Simulation summary

ScTaO4 (Pmn21) by SevenNet-l3i5 (machine-learned potential) => incompressibility 108 GPa
caesium hexafluoronickelate(IV) (Cs₂NiF₆) (Fm-3m, No. 225) by DFT (PBEsol) => cell volume per atom 19.2 Å3/atom
Zn5S3Te2 (R3m) by Stillinger-Weber (force field) (remark: without LO-TO splitting) => highest phonon wavenumber at q = 0 (without LO–TO splitting) 442 cm⁻¹
NbTa₂TiN₄ (R3m, No. 160) by r2SCAN+SOC => electronic density of states near the Fermi level (within about 0.2 eV) 0.421 states/eV per atom